[TM] CaAg₂S₂ (calcium silver sulfide) [P3̄m1], (112̄0) surface, 10.3 Å thick: ionization potential (IP) = 4.8 eV
[HSE06] Ru2IrO6 [P-3m1], (10-10) surface, 11.9 Å film: ionization potential (IP) = 6.2 eV
[PBEsol] intermetallic Fe₂PtNi(100) surface [I4̄m2], 3.7 Å thick: theoretical energy band gap = 0.0 eV
[LDA] Mn2AlZn [P4/mmm] (remark: doubtful: it includes the strain energy of another functional's geometry): MnAl–MnZn mixing energy (Pm3̄m endmembers as reference) = 5.750 meV/atom
[HSE03] SrAuAs [I41md], (110) surface, 6.2 Å film: theoretical energy band gap = 0.8 eV
[PBEsol] UOs3B2 [P6/mmm], Ir substituting for Os, 16.7% Ir: electronic density of states near the Fermi level (within about 0.4 eV) = 0.771 states/eV per atom, spin polarization near the Fermi level = 31.53 %, total spin magnetic moment of the cell = 2.485 μB, maximum spin magnetic moment on a single atom = 1.232 μB
[HSE06] intermetallic Zr₂Pt₂GaAl [P6̄m2], substitutional Si on the Ga site, site fraction 1/6: substitution energy = -0.2 eV
[HSE06] intermetallic Mg₂Au₃Ag₃ [Immm]: theoretical energy band gap = 0.0 eV